Simulation summary

With ωB97X-D3(BJ), we obtain for the gas-phase ligand exchange Ru(Me-amd)2(CO)2 + BCl3 → Ru(Me-amd)Cl(CO)2 + BCl2N(C(CH3)(NCH3))(CH3) (Me-amd: N,N'-dimethylacetamidinate) a reacting Ru-N bond length in reactant 1 of 2.09 Å, a Mayer bond order of the reacting Ru-N bond in the first reactant of 1.02, a Hirshfeld partial charge on the Ru atom of the first reactant of 0.42 e, a d(B–Cl) of the reacting bond in the second reactant of 1.74 Å, a Mayer bond order (MBO) of the reactive B–Cl bond in the second reactant of 1.33 and a boron partial charge in reactant 2 (Hirshfeld scheme) of 0.16 e.